DFT results

Formula	Case	Functional	Remark	Solute segregation energy from its most stable site in bulk Mo to the most favourable segregation site (negative for exothermic segregation) [eV]
B at the Σ3(110) twist GB in bcc Mo	1.19 solute atoms per nm²	RPBE	the same calculation in r2SCAN missed its lab check	-1.17